Calculated properties

| Formula | System | Functional | Remark | Result |
|---|---|---|---|---|
| surface-hydroxylated m-HfO₂(1̄11) (2.3 OH_t and 2.3 OH_br per nm²) | O atom (in C6H18HfN3O3; bonded to 2 O) of the adsorbed product of the step O-Hf(NMe2)3* + O3 → O-Hf(NMe2)2(NMeCH2-OOOH)* (earlier: Hf(NMe2)4 binds at O-H and loses NMe2 as HNMe2), coverage 0.76 × 10¹⁴ cm⁻² | PBEsol ΔSCF on r2SCAN+rVV10 geometries | not checked against measurements; the product may have lower forms; less sure, as electrons probably drifted into a level that the hole pulls down | core-level O 1s binding-energy shift (relative to O bonded to 2 O in gaseous O3) -7.91 eV |
| dehydrated amorphous SiO₂ with strained, exposed Si sites and 1.4 free OH/nm² | O atom (in C4H10O3P; bonded to P; accepting an H bond from O) of reacted BuPO3H2 (split into C4H10O3P (on Si) and H (on O)), coverage 0.69 × 10¹⁴ cm⁻² | HSE06 ΔSCF on r2SCAN+rVV10 geometries | not checked against measurements; one small patch, and a learned potential made the glass; the surface is metastable, as it has a lower form; other products may be lower | core-level O 1s binding-energy shift (relative to O bonded to P in gaseous BuPO3H2) 0.40 eV |
| Al₂O₃ on the In-terminated (001) face of InAs | O atom (bonded to 3 Al at 1.74 to 1.77 Å; 5.3 Å into the amorphous Al2O3 from the interface) in a stack | r2SCAN ΔSCF on HSE06 geometries | atoms' shifts narrowly missed their lab check; one small model of the interface | O 1s XPS peak shift towards higher binding energy from the average position inside the amorphous Al₂O₃ 0.68 eV |
| amorphous In-Zn oxide (In:Zn = 1:2) | O atom (neighbours Zn at 1.96 Å (which has 4 O), Zn at 1.99 Å (4 O), In at 2.20 Å (5 O), In at 2.26 Å (6 O)), defect-free, quenched sample 2 | LAK ΔSCF on r2SCAN geometries | not checked against measurements; a learned potential made the glass | O 1s XPS binding energy shift vs. the mean over O atoms in the defect-free film 0.18 eV |